Computed values

compound & space group & functional & average volume per atom [Å3/atom] \\
\hline
Zn$_{4}$HfN$_{4}$ & #13 & DFT (r2SCAN) & 12.0 \\
InAl$_{2}$TiO$_{6}$ & #60 & r²SCAN+U & 10.4 \\